rigid-ion Morse (force field) run on BST 50/50 (BaSrTi2O6) (R3m, rhombohedral) (remark: doubtful: the cell and its end members may not have kept one structure) finished: formation energy referenced to the R3m phases of BaTiO3 and SrTiO3 = 5.880 meV atom⁻¹